Q: What does HSE06 on r2SCAN+rVV10 geometries give for a free-standing (110) film of 8 cation layers cut from monoclinic (P21/c) ZrO2 (in-plane lattice relaxed, with areas as cut, bare) (remark: not checked against measurements)?
A: The surface energy (mean of both faces) is 1.33 J/m², the energy relative to the bulk monoclinic (P21/c) phase is 400.5 meV per cation and the magnitude of the difference between its faces' vacuum levels is 0.00 eV.

Task: estimate the r2SCAN+rVV10 result for a free-standing (100) slab of monoclinic (P21/c) HfO2 with 6 cation layers (with 1 × (O replaced by 2 F) on each face per 27 Å² cell) (remark: not checked against measurements).
Answer: surface energy (mean of both faces, relative to the crystal and free HF and H2O at 0 K) 0.64 J/m², energy relative to the bulk monoclinic (P21/c) phase and free HF and H2O at 0 K 180.5 meV per cation, energy change from the bare film (per O replaced by 2 F, taking up HF and giving off H2O, negative if favorable) -2.656 eV, magnitude of the difference between its faces' vacuum levels 0.00 eV and change in ionisation energy from the bare film (from the bulk band edge, mean of both faces) 1.17 eV

Q: What does LDA on r2SCAN+rVV10 geometries give for a free-standing (110) film of 12 cation layers cut from polar orthorhombic (Pca21) Hf0.5Zr0.5O2 (polar axis c, Hf and Zr in alternate planes, bare) (remark: not checked against measurements)?
A: The surface energy (mean of both faces) is 1.79 J/m², the energy relative to the bulk monoclinic (P21/c) phase is 386.0 meV per cation, the energy of the crystal that it was cut from relative to the bulk monoclinic (P21/c) phase is 43.9 meV per cation and the magnitude of the difference between its faces' vacuum levels is 0.01 eV.